Simulation summary

According to transition-state theory with Eckart tunneling on ωB97M-V//ωB97X-D3(BJ), the abstraction GeCl$_4$(g) + SiH$_3$(g) → GeCl$_3$(g) + SiH$_3$Cl(g) has a log₁₀ reaction probability per collision (100 °C, high-pressure limit) of -6.5, a log₁₀ reaction probability per collision (200 °C, high-pressure limit) of -5.8, a log₁₀ reaction probability per collision (300 °C, high-pressure limit) of -5.3 and a log₁₀ reaction probability per collision (400 °C, high-pressure limit) of -4.9.
At the transition-state theory on optB88-vdW//r²SCAN+rVV10 level, the reaction Mo(C6H6)2 → Mo(C6H6)* + C6H6 on amorphous Al$_2$O$_3$ surface with an OH density of 7.2 nm⁻² (lateral cell area 1.11 nm², under 10 Pa of gas) (remark: r2SCAN+rVV10 missed its lab check on sticking probabilities; a higher saddle may lie on the way; a lower path may exist; a structure isn't fully relaxed; an upper limit; one patch of a glass that a learned potential made; the slab has a lower form) shows a log10 of the probability of reaction per gas-surface collision at 250 °C of -9.6.
According to transition-state theory on rev-vdW-DF2//r²SCAN+rVV10, the reaction N-H* + SiH2I2 → N-SiH2I* + HI on amorphous Si$_3$N$_4$ with 4.3×10¹⁴ cm⁻² NH$_2$ and 4.3×10¹⁴ cm⁻² NH (lateral cell area 1.16 nm², under 10 Pa of gas) (remark: this method missed its lab check on sticking probabilities; its edge-sharing tetrahedra may be unusually reactive; one patch of a glass that a learned potential made; the slab has a lower form) has a log10 of the probability of reaction per gas-surface collision at 250 °C of -2.2.
According to transition-state theory on HSE06-D3(BJ)//r²SCAN+rVV10, the reaction O-H* + HfCp(NMe2)3 → O-Hf(C5H5)(NMe2)2* + HNMe2 (HfCp(NMe2)3 = (cyclopentadienyl)tris(dimethylamido)hafnium) on amorphous Ta$_2$O$_5$ surface with an OH density of 4.7 nm⁻² (lateral cell area 1.27 nm², under 10 Pa of gas) (remark: r2SCAN+rVV10 missed its lab check on sticking probabilities; an upper limit; no saddle was found; one patch of a glass that a learned potential made; the slab has a lower form) has a log10 of the probability of reaction per gas-surface collision at 250 °C of 0.0.